Simulation summary

Within r²SCAN, Cr_{Ga} in monoclinic Ga2O3 (on the Ga site with 4 O neighbours at a mean 1.84 Å, net spin 1 μB at charge +2 and 2 μB at charge +1, in a metastable form at charge +1) (remark: the host also self-traps holes; such energies were too low in their lab check) is found to have a vertical hole photoionization energy of the defect in charge state +2 of 1.72 eV.

Within HISS, Os_{Zr} in m-ZrO2 (net spin 1 μB at charge -3 and 0 μB at charge -4, in a metastable form at charge -4) (remark: one charge is never the lowest (negative U); it has rearranged away from the named sites; such values missed their lab check) is found to have a vertical defect-to-conduction-band transition energy, initial charge -4 of 0.96 eV.

Pd_{Al} in alpha-Al2O3 (net spin 1 μB at charge -2 and 0 μB at charge -3) was studied in HSE06 (remark: such energies were too low in their lab check), where its vertical defect-to-conduction-band transition energy, initial charge -3 equals 3.06 eV and its vertical emission energy for radiative hole capture at charge state -3 equals 5.06 eV.

Re_{Si} in β-Si3N4 (net spin 0 μB at charge -1 and 1 μB at charge -2, in a metastable form at charge -2) was studied in HSE06 (remark: one charge is never the lowest (negative U); such energies were too low in their lab check), where its vertical defect-to-conduction-band transition energy, initial charge -2 equals 1.74 eV, its vertical emission energy for radiative hole capture at charge state -2 equals 4.03 eV and its vertical hole photoionization energy of the defect in charge state -1 equals 5.75 eV.